With r2SCAN+rVV10, we obtain for Ir adatom on free-standing 1H-MoS2 monolayer with a θ = 21.8° 5-7 tilt GB featuring S-S bonds (where it lands) (remark: this method missed its lab check) a distance from the sheet's mid-plane of 1.24 angstrom.

With r2SCAN+rVV10, we obtain for tetragonal (P42/nmc) Hf0.5Zr0.5O2 with La on 6.25% of the cation sites, Ga on 6.25% of the cation sites and compensating vacancies on 3.12% of the O sites (stress-free, one quasi-random Hf14Zr14La2Ga2O62 cell) (remark: this method missed its lab check) a total energy relative to the ferroelectric orthorhombic phase (Pca21) of -22.7 meV per formula unit.

With harmonic transition-state theory on r2SCAN+rVV10//rev-vdW-DF2, we obtain for the reaction Al(CH3CH(CH2)CH3)3Cl* + RuCl3* → Al(CH3CH(CH2)CH3)2Cl* + Ru(CH3CH(CH2)CH3)Cl3* on Al-terminated RuAl(100) (remark: the same calculation in rev-vdW-DF2 missed its lab check on barriers; a bond is so stretched that an adsorbate may be little more than its pieces; the barrier may be far too high, as the path may not begin at the reactant's lowest pose; only an estimate, as no saddle converged) a log10 of the forward rate constant in site⁻¹ s⁻¹ at 200 °C and unit coverages of 3.1, a log10 of the forward rate constant in site⁻¹ s⁻¹ at 300 °C and unit coverages of 4.6 and a log10 of the forward rate constant in site⁻¹ s⁻¹ at 400 °C and unit coverages of 5.6.

With ωB97X-D3(BJ), we obtain for the reactant complex of the gas-phase reaction Hf(N(CH3)2)4 + cyclo[NHSiH2NHSiH2] → Hf(NHSiH2NHSiH2N(CH3)2)(N(CH3)2)3 (singlet; second reactant: a molecular model of a silazane ring of two Si; surface modeled: silicon nitride) a Si-N bond distance (bond that forms during the reaction) of 1.82 angstrom and a silicon-nitrogen bond order from Mayer analysis for the bond that the reaction forms of 0.82.

Calculations on a Ga atom (bonded to 4 O; 2.90 Å from the defect) at an O vacancy holding one H (charge -1; as H on metal; the missing O was bonded to 2 Ga and 1 Zn; nearest metals Ga at 1.9 Å, Zn at 2.5 Å, Ga at 2.9 Å, Ga at 3.1 Å and In at 3.6 Å) in InGaZnO4 in the amorphous phase with LAK on r2SCAN geometries (remark: such values missed their lab check; a learned potential made the glass; metals trap two of the electrons, and in HSE06 such forms are almost never as stable as charge +1; includes a lasting rearrangement of the glass) yield a C_Q(⁷¹Ga) of 14.1 MHz.

With r2SCAN + Kubo-Greenwood on PBEsol geometries, we obtain for randomly placed Si vacancies in orthorhombic titanium disilicide in Cmcm (3.0 per 100 lattice sites, or 5% of the Si sites, atoms at rest, averaged over directions) (remark: not checked against measurements) an electrical resistivity in the T → 0 limit of 128 μΩ cm and a ratio of residual resistivity ρ_0 to defect content of 42 μΩ cm per % of sites.

Calculations on CaRu2Ge2 in I4/mmm (r2SCAN structure) with r2SCAN + SOC yield a product of bulk resistivity and electron mean free path for current along a, with constant mean free path of 19.6 ×10⁻¹⁶ Ω m², a product of bulk resistivity and electron mean free path for current along c, with constant mean free path of 41.6 ×10⁻¹⁶ Ω m² and a resistivity-mean free path product ρλ in the constant-λ approximation (from the orientationally averaged conductivity) of 23.8 ×10⁻¹⁶ Ω m².

With r²SCAN, we obtain for an O atom (bonded to 2 In and 1 Ga; 3.33 Å from the defect) at an O vacancy (charge +2; the missing O was bonded to 3 In and 1 Ga; nearest metals Ga at 2.1 Å, In at 2.5 Å, In at 2.5 Å, In at 2.6 Å and Zn at 2.8 Å) in amorphous phase of In-Ga-Zn-O with 4:1:1 cation stoichiometry (remark: not checked against measurements; a learned potential made the glass; without the cell's charged background, about 0.2 eV higher per unit of positive charge; with the core hole its sign may differ) an initial-state O 1s binding energy relative to the average for oxygen in the defect-free film of 0.33 eV and an O 1s binding energy shift without final-state effects, relative to the same atom in the absence of the defect of 0.10 eV.

Calculations on the reaction Al* + 3 F* + 3 SiH4(g) → Al vacancy + AlH3(g) + 3 SiH3F(g) at a top Al atom (originally bonded to 2 O and 2 F) on amorphous Al2O3 surface with an F coverage of 7.2 nm⁻² (1.11 nm² cell) with ωB97M-V//r2SCAN+rVV10 (remark: r2SCAN+rVV10 missed its lab check on which materials etch; one patch of a glass that a learned potential made; the surface is metastable, as it has a lower form) yield an energy of the overall reaction per atom removed of 4.90 eV.

With scalar-relativistic MP2, we obtain for the Li–Zr pair (neutral atoms, isolated) (lowest electronic state found, head-on collision, by centre-of-mass energy) (remark: not checked against measurements) a closest-approach distance at 1000 eV of 0.3106 angstrom and a closest-approach distance at 3000 eV of 0.1783 angstrom.

With rev-vdW-DF2, we obtain for NH2 on Ir(111) a shortest N–Ir bond length between adsorbate and surface of 2.09 angstrom and a d_N–H of the adsorbed species of 1.02 angstrom.

With a mean-field microkinetic model on optB88-vdW//rev-vdW-DF2 (worse than guessing on published processes), we obtain for thermal ALD of Ni2Si on Ni-terminated δ-Ni2Si(100) (axes b < a < c) from Ni(CH2CHCH2)Cp, then SiH4, then H2 (doses: 10 Pa for 2 s then 100 Pa for 10 s then 100 Pa for 10 s, with 5 s purges) (remark: this model missed its lab check; growth from the precursor alone may be false; the precursor already loosens a ligand as it lands; the model has no sink for the precursor's carbon, so any that stays limits growth; saturation is unsure, as dense layers rebuild the surface; self-limited growth, off the film's composition) a net GPC (Ni, 400 °C) of 2.6 atoms/nm² and a net GPC (Si, 400 °C) of 5.2 atoms/nm².

With r2SCAN+rVV10, we obtain for one strontium atom on an unsupported 1H-phase MoS2 monolayer with one sulfur vacancy on the upper side (remark: this method missed its lab check; an electronic state is unsure) an energy at the top of the pass-through barrier, relative to the atom far from the sheet of 4.80 eV, a ΔE_TS for passing through the sheet (ref. bulk Sr) of 6.77 eV and a relative energy of the pass-through transition state (zero: adatom on pristine sheet) of 6.52 eV.

With r2SCAN-D4//ωB97X-D3(BJ), we obtain for the gas-phase oxygen transfer Ru(C2H5)Cp(CO) + N2O → RuO(C2H5)Cp(CO) + N2 (remark: the same calculation in ωB97M-V missed its lab check on transition metals' reaction enthalpies) an enthalpy of reaction at 298 K of -94.2 kJ mol⁻¹.

With PBEsol on HSE06 geometries, we obtain for C on Si's site next to a vacancy of Si in diamond cubic Si in Fd-3m (charge -1, spin 1/2, about Cs symmetry, nucleus: Si with 4 Si at 2.35 to 2.36 Å, 5.88 Å from the atom with the most spin) (remark: the isotropic part lacks core polarization) a ²⁹Si isotropic hyperfine coupling constant of -15.5 MHz and an A_dip(²⁹Si) (A∥ = A_iso + 2A_dip) of -1.82 MHz.

With GGA-PBEsol, we obtain for Cr migration by the interstitial mechanism in 4H-SiC in P63mc (path: the lowest for long-range travel within one plane, charge 0) (remark: a change of spin could lower the barrier; not checked against measurements) an activation energy for migration of 3.19 eV and a pressure derivative of the migration barrier, dE_m/dP of 9.7 Å3.